Calculated properties

Calculations on the neutral V_Ga defect in zinc-blende gallium(III) phosphide (supercell size: 32 atoms) with PBE+D3(BJ) (remark: doubtful: the moment doesn't fit the electron count, so bands are partly filled on this k-mesh) yield a net spin moment of the cell of 1.834 μB and a largest spin moment on one atom of 0.159 μB.